{"formula": "Zn4Sn4SbP7", "sg": "P1", "xc": "r2SCAN", "density [g/cm³]": 4.733, "mean distance to the nearest neighbour [Å]": 2.425, "lattice constant a [Å]": 7.022, "lattice constant b [Å]": 7.023, "lattice constant c [Å]": 8.112, "mean distance from Sb to its 4 nearest neighbours [Å]": 2.665}
{"formula": "AsGeSe", "sg": "No. 52", "case": "two-dimensional (2D) nanosheet, 1-layer", "xc": "r2SCAN+D3(BJ)", "mean electron mass [m_e]": 0.61}
{"formula": "Fe", "sg": "No. 225", "case": "(110) face, 10.8 Å thick film", "xc": "PET-OMat-S (machine-learned potential)", "surface energy [J/m2]": 2.6, "measured": "Fe (phase not stated): mean surface energy 2 J/m² (solid, at elevated temperature)"}
{"formula": "MoSSe", "sg": "P-3m1", "case": "sheet, 3 layers", "xc": "PBE+D3(BJ)", "remark": "doubtful", "electron affinity [eV]": 3.9}
{"formula": "V2S2SeTe", "sg": "P3m1", "case": "neutral V vacancy (next to 6 S), 36-atom cell, from the pure elements", "xc": "LDA", "remark": "doubtful: it includes the strain energy of another functional's geometry", "defect formation energy [eV]": 4.9}
{"formula": "B2 AlRh", "sg": "No. 221", "case": "(110) face, 8.5 Å thick film", "xc": "optB86b-vdW", "density of states within about 0.2 eV of the Fermi level [states/eV per atom]": 0.423}
{"formula": "HgK2O2", "sg": "No. 139", "case": "(100) face, 3.9 Å thick film", "xc": "MACE-MPA-0+D3(BJ) (machine-learned potential)", "surface energy [J/m2]": 0.5}
{"formula": "HfSn3O8", "sg": "Immm", "xc": "PBE", "calculated band gap [eV]": 1.5}
{"formula": "CoI2", "sg": "No. 164", "case": "two-dimensional (2D) nanosheet, 1-layer", "xc": "LDA", "work function [eV]": 4.8}
{"formula": "CdMgO4Zn2", "sg": "No. 6", "xc": "SevenNet-l3i5 (machine-learned potential)", "transverse speed of sound in a polycrystal [km/s]": 2.502, "elastic Debye temperature [K]": 353.1}
{"formula": "SeTi", "sg": "No. 62", "case": "(001) face, 15.7 Å thick film", "xc": "PBE", "work function [eV]": 3.9}
{"formula": "Al2Ga2Sr", "sg": "No. 44", "case": "neutral V_Ga (5-fold site), 25-atom cell, μi = μi(pure element)", "xc": "PBE+D3(BJ)", "remark": "doubtful: it includes the strain energy of another functional's geometry", "defect formation energy [eV]": 1.3}
{"formula": "luzonite-type InGa3P4", "sg": "P-43m", "xc": "PBEsol", "density [g/cm³]": 4.349, "mean distance to the nearest neighbour [Å]": 2.389, "lattice constant a [Å]": 5.551, "mean distance from In to its 4 nearest neighbours [Å]": 2.502, "mean distance from Ga to its 4 nearest neighbours [Å]": 2.373}
{"formula": "Cd3Se2Te", "sg": "No. 156", "xc": "HSE03", "calculated widest gap near the Fermi level [eV]": 0.785, "calculated gap between filled and empty levels [eV]": 0.785}
{"formula": "C4NbTa3", "sg": "No. 221", "xc": "PBE", "lattice constant a [Å]": 4.479}
{"formula": "Al2O7Si2", "sg": "No. 15", "case": "(001) face, 8.8 Å thick film", "xc": "HSE06@PBE", "ionization energy [eV]": 8.3}